Computed values

InGaZnO4 quenched into the amorphous state at 3 K ps⁻¹, 10 O atoms (those within 4 Å of the defect) at an O vacancy (charge +2; the missing O was bonded to 1 In, 1 Ga and 2 Zn; nearest metals Zn at 2.1 Å, In at 2.2 Å, Zn at 2.3 Å, Ga at 2.6 Å and Ga at 3.6 Å) / r²SCAN (remark: not checked against measurements; a learned potential made the glass; includes a lasting rearrangement of the glass; without the cell's charged background, about 0.2 eV higher per unit of positive charge) / site-averaged initial-state O 1s CLBE shift relative to the same sites without the defect 0.05 eV